Simulation summary

[r2SCAN] SrCoNi (Imma): average volume of strontium atoms by Bader partitioning = 16.9 Å3, average volume of nickel atoms by Bader partitioning = 17.9 Å3, average volume of cobalt atoms by Bader partitioning = 17.3 Å3
[r2SCAN] Ti5VAu2 (P-4m2, #115): average volume of titanium atoms by Bader partitioning = 12.2 Å3, average volume of vanadium atoms by Bader partitioning = 14.6 Å3, average volume of gold atoms by Bader partitioning = 26.8 Å3
[r2SCAN] Sc3Mg2Pd3 (Immm, #71): average volume of scandium atoms by Bader partitioning = 11.8 Å3, average volume of magnesium atoms by Bader partitioning = 15.6 Å3, average volume of palladium atoms by Bader partitioning = 28.3 Å3
[r2SCAN] Y3Ni4B4N3 (I4/mmm, #139): average volume of yttrium atoms by Bader partitioning = 12.8 Å3, average volume of nickel atoms by Bader partitioning = 11.9 Å3, average volume of boron atoms by Bader partitioning = 6.7 Å3, average volume of nitrogen atoms by Bader partitioning = 13.6 Å3
[r2SCAN] tetragonal AgTaO3: average volume of silver atoms by Bader partitioning = 16.6 Å3, average volume of tantalum atoms by Bader partitioning = 8.8 Å3, average volume of oxygen atoms by Bader partitioning = 11.8 Å3
[r2SCAN] Ag14ZnAl (Amm2, #38): average volume of silver atoms by Bader partitioning = 17.5 Å3, average volume of zinc atoms by Bader partitioning = 14.3 Å3, average volume of aluminum atoms by Bader partitioning = 12.3 Å3
[r2SCAN] NbWMo (C2/m, #12): average volume of niobium atoms by Bader partitioning = 14.4 Å3, average volume of tungsten atoms by Bader partitioning = 18.3 Å3, average volume of molybdenum atoms by Bader partitioning = 16.5 Å3
[r2SCAN] NiIrGa (Cm, #8): average volume of nickel atoms by Bader partitioning = 10.7 Å3, average volume of iridium atoms by Bader partitioning = 17.6 Å3, average volume of gallium atoms by Bader partitioning = 10.3 Å3
[r²SCAN+rVV10] Tl2PbMgBr6 (P21/c, #14): average volume of thallium atoms by Bader partitioning = 31.2 Å3, average volume of lead atoms by Bader partitioning = 24.6 Å3, average volume of magnesium atoms by Bader partitioning = 6.0 Å3, average volume of bromine atoms by Bader partitioning = 37.3 Å3
[r2SCAN] BaCuZnSi2 (I-4m2, #119): average volume of barium atoms by Bader partitioning = 23.7 Å3, average volume of copper atoms by Bader partitioning = 16.0 Å3, average volume of zinc atoms by Bader partitioning = 15.7 Å3, average volume of silicon atoms by Bader partitioning = 21.2 Å3
[r²SCAN+rVV10] Sb16Se3 (R-3m, #166): average volume of antimony atoms by Bader partitioning = 29.9 Å3, average volume of selenium atoms by Bader partitioning = 29.2 Å3
[r2SCAN] Li2ZnGa (F-43m, #216): average volume of lithium atoms by Bader partitioning = 3.5 Å3, average volume of zinc atoms by Bader partitioning = 22.8 Å3, average volume of gallium atoms by Bader partitioning = 27.0 Å3